DFT results

isolated Ir atom dissolved in borosilicate glass (B/Si = 4/15), charge state q = 0, arithmetic mean over cells
functional: r2SCAN meta-GGA
remark: the glass is a bond-switching model
Q_Bader(Ir) at the initial minimum of the migration path: -0.14 e
N↑ − N↓ in the initial state of migration: 1 Bohr magnetons
dNN(Ir) in the initial state of migration: 1.88 Å
glass strain energy at the initial minimum of the migration path: 5.92 eV

ZrC (space group Fm-3m), Ir migration by the vacancy mechanism, on Zr's site, paired with a vacancy of Zr
functional: r2SCAN meta-GGA
QB(Ir, TS) from Bader charge analysis: 0.03 e
Ir magnetic moment at the saddle point: 0 Bohr magnetons
relaxation volume at the saddle point: 8.1 Å3
minimum Ir-C distance at the transition state: 2.00 Å

Os (space group P6₃/mmc), vacancy-mediated Ir diffusion, replacing osmium, with an osmium-site vacancy as its partner
functional: r2SCAN meta-GGA
QB(Ir, TS) from Bader charge analysis: -0.34 e
Ir magnetic moment at the saddle point: 0 Bohr magnetons
relaxation volume at the saddle point: -0.6 Å3
minimum Ir-Os distance at the transition state: 2.68 Å

added iridium atom in sp²-hybridized amorphous BN, charge state q = 0, arithmetic mean over cells
functional: r2SCAN meta-GGA
remark: the glass is a bond-switching model
Bader atomic charge of Ir at the TS of the hop: 0.09 e
transition-state total magnetic moment for migration: 1 Bohr magnetons
closest-atom distance from Ir in the transition-state configuration for migration: 2.05 Å
deformation energy of the glass at the diffusion transition state: -0.93 eV

Au (space group Fm3̄m), vacancy-mediated Ir diffusion, replacing gold, with a gold-site vacancy as its partner
functional: r2SCAN meta-GGA
Bader charge on Ir in the most stable configuration: 0.01 e
magnetic moment of Ir in the lowest-energy state: 0 Bohr magnetons
ground-state relaxation volume: -10.1 Å3
shortest Ir-Au distance in the lowest-energy state: 2.86 Å

amorphous Ga₂O₃ with one added Ir atom, charge state q = +2, arithmetic mean over cells
functional: r2SCAN meta-GGA
remark: a learned potential made the glass
Bader atomic charge of Ir at the TS of the hop: 0.91 e
transition-state total magnetic moment for migration: 1 Bohr magnetons
closest-atom distance from Ir in the transition-state configuration for migration: 1.93 Å
deformation energy of the glass at the diffusion transition state: 4.97 eV